[RPBE on r2SCAN+rVV10 geometries] short-circuited TiN(111)/Pca2_1-Hf0.5Zr0.5O2(001)/TiN(111) heterostructure with each electrode terminated by its Ti plane, 8 cation planes thick, ordered alloy, rock-salt TiN strained to fit the film, abrupt single-domain model, polarization counted from cubic fluorite, with 1/2 O removed and 1/2 F added for each outermost cation at its top interface, polarized away from the top interface (remark: not checked against measurements; the film became distorted at an interface; the reference film became distorted at an interface; includes any change in the interface's reconstruction): energy change from the stoichiometric interface (relative to O2 and F2 at 0 K, uncorrected) = 0.83 eV per O replaced